DFT results

At the PBEsol+DMFT at 600 K with a fixed double counting level, Mg2Rh5BeB2 (P4/mbm) shows a magnetic-ion PDOS normalized to the total DOS at the poorer DMFT gap edge (0 when the gap is absent or determined by a wide band) of 0.00 %.
According to r2SCAN, Ca2Ir2Si (C2/c) has a ρ_calc of 8.11 g/cm³, an energy above the convex hull of competing phases of -70 meV atom⁻¹, an energy of cohesion of 5.42 eV/atom and a DOS at the Fermi level of 0.23 per eV per atom.
At the the RPA on the volume (on r²SCAN's orbitals) level, Li6ZnCl8 (Fm-3m) shows a V0 (RPA) of 17.42 Å³/atom.
At the HSE06 level, Ca3AlAs3 (Pnma) shows a calculated smallest direct gap of 1.35 eV, a ρ_calc of 3.58 g/cm³ and an energy above the convex hull of competing phases of -28 meV atom⁻¹.
According to r²SCAN+rVV10, a (11-20) slab of MgAl10O16 (R3m) has a surface formation energy of 2.23 J m⁻².
At the diffusion Monte Carlo on cohesion (with LDA's fixed nodes) level, RbCaAs (P4/nmm) shows a cohesive energy E_coh from diffusion quantum Monte Carlo of 2.85 eV/atom.
At the r²SCAN+D4 level, C20H19O4NS (P1) shows a shear modulus G of 5 GPa and a Young modulus of 12 GPa.
At the r2SCAN level, Ta2GaN (P63/mmc) shows a volume of 13.6 Å³/atom.
According to r2SCAN, rubidium pentafluoroantimonate(III) (Cmcm) has a bulk modulus B of 24 GPa.
At the DD-r²SCANH with spin-orbit coupling level, Ba3Zr2O7 (I4/mmm) shows a calculated band gap Eg of 5.68 eV.
According to r²SCAN+rVV10, Cs2TlYBr6 (Fm-3m) has a total magnetic moment per atom of 0.00 μ_B/atom.
According to r²SCAN+DMFT at 300 K with a fixed double counting, paramagnetic, Mn2FeB2 (P4/mbm) (double counting: fixed, bands: r2scan, kelvin: 300) has a band gap of the paramagnetic state from DMFT of 0.0 eV, a largest long-lived local moment of the paramagnet along a single axis from dynamical mean-field theory of 0.82 μB and a largest unscreened (instantaneous) local moment along one axis within DMFT of 2.09 μB.
According to HSE06, K2PdF5 (P4/mmm) has a calculated band gap Eg of 2.84 eV.
At the HSE06 level, C6H12PN3 (R3m) shows a calculated smallest direct gap of 5.23 eV.
According to r2SCAN, ThRu2Si2 (I4/mmm) has a ρ_calc of 9.44 g/cm³, an energy of cohesion of 6.57 eV/atom and a DOS at the Fermi level of 0.45 per eV per atom.
When Ba3V2O8 (R-3m) is measured, the optical gap is 4.0 eV (rhombohedral, fundamental absorption boundary, optical absorption). According to HSE06, barium orthovanadate (R-3m) has a calculated smallest direct gap of 5.57 eV.
At the r²SCAN+U level, Sr4V4O11 (Pm) shows a bulk modulus B of 143 GPa.
According to r2SCAN, MnFeAs (P-62m) has a calculated band gap Eg of 0.00 eV.
At the r²SCAN+rVV10 level, Li2BaGeSe4 (I-42m) shows a total magnetic moment per atom of 0.00 μ_B/atom.
At the r2SCAN level, Ti2Co (Fd-3m) shows a total magnetic moment per atom of 0.00 μ_B/atom.
At the r2SCAN level, LaIr3Ge2 (P6/mmm) shows an enthalpy of formation of -0.72 eV/atom.
At the HSE06 level, BaErCuSe3 (Cmcm) (remark: 4f levels left out) shows a calculated band gap Eg of 1.81 eV.
According to HSE06+D3, Li2B2Se5 (Cmcm) has an enthalpy of formation of -0.56 eV/atom.
At the r2SCAN level, NiIrSi (F-43m) shows a ρ_calc of 11.49 g/cm³, an energy above the convex hull of competing phases of -10 meV atom⁻¹, an energy of cohesion of 6.06 eV/atom and a DOS at the Fermi level of 0.39 per eV per atom.